First-principles data

1. Fe2B2O5 (space group P-1): r2SCAN+U and HSE06 clamped-ion dielectric permittivity ε(∞) 3.22, ionic dielectric constant ε_ion 5.44, index of refraction (n) 1.80, birefringence magnitude 0.113, sub-bandgap reflectance 0.081, electronic polarizability αe 9.26 Å³ per formula unit
2. Gd3AuO6 (space group P-1): r2SCAN and HSE06 clamped-ion dielectric permittivity ε(∞) 4.45, ionic dielectric constant ε_ion 11.9, index of refraction (n) 2.11, birefringence magnitude 0.277, sub-bandgap reflectance 0.127, electronic polarizability αe 18.0 Å³ per formula unit
3. Sr2NdCu2NbO8 (space group I4/mcm): HSE06 clamped-ion dielectric permittivity ε(∞) 4.78, index of refraction (n) 2.19, birefringence magnitude 0.150, sub-bandgap reflectance 0.139, electronic polarizability αe 23.5 Å³ per formula unit
4. CuScZrS4 (space group Imma): HSE06 clamped-ion dielectric permittivity ε(∞) 8.21, index of refraction (n) 2.87, birefringence magnitude 0.016, sub-bandgap reflectance 0.233, electronic polarizability αe 23.9 Å³ per formula unit